At the ωB97X-D3(BJ) level, gaseous AlMe2(NCO)⁺ (doublet, cation of: (isocyanato)dimethylaluminium) shows a highest Hirshfeld spin population on one methyl ligand of 0.68 and a Hirshfeld spin population on the isocyanato ligand of 0.03.
At the ωB97X-D3(BJ) level, gaseous SiMe2Cl2⁺ (doublet, cation of: dichlorodimethylsilane) shows a highest Hirshfeld spin population on one methyl ligand of 0.62 and a Hirshfeld spin population on each Cl atom of 0.08.
At the ωB97X-D3(BJ) level, gaseous SiMe2(OMe)2⁺ (doublet, cation of: dimethoxydimethylsilane) shows a highest Hirshfeld spin population on one methyl ligand of 0.62 and a net Hirshfeld spin per methoxy fragment of 0.1.
At the ωB97X-D3(BJ) level, gaseous SnMe2(OH) (name: hydroxodimethyltin) shows a highest Hirshfeld spin population on one methyl ligand of 0.13 and a Hirshfeld fragment spin population ρ_spin of the hydroxo ligand of 0.09.
According to ωB97X-D3(BJ), gaseous GeMe3(acac)⁻ (doublet, anion of: (acetylacetonato)trimethylgermane) (remark: the ion is at best metastable) has a highest Hirshfeld spin population on one methyl ligand of 0.01 and a Hirshfeld spin population on the acetylacetonato ligand of 0.97.
According to ωB97X-D3(BJ), gaseous GaMe2(OH)⁻ (doublet, anion of: hydroxodimethylgallium) (remark: the ion is at best metastable) has a highest Hirshfeld spin population on one methyl ligand of 0.12 and a Hirshfeld fragment spin population ρ_spin of the hydroxo ligand of 0.07.
At the ωB97X-D3(BJ) level, gaseous AlMe3(NCMe)⁺ (doublet, cation of: (acetonitrile)trimethylaluminium) shows a highest Hirshfeld spin population on one methyl ligand of 0.76 and a Hirshfeld spin population on the acetonitrile ligand of 0.01.
According to ωB97X-D3(BJ), gaseous AlMe2(OAc)⁺ (doublet, cation of: (acetato)dimethylaluminium) has a highest Hirshfeld spin population on one methyl ligand of 0.72 and a Hirshfeld spin population on the acetato ligand of 0.01.
At the ωB97X-D3(BJ) level, gaseous InMe2(OSiMe3)⁺ (doublet, cation of: dimethyl(trimethylsiloxo)indium) shows a highest Hirshfeld spin population on one methyl ligand of 0.75 and a Hirshfeld spin population on the trimethylsiloxo ligand of 0.07.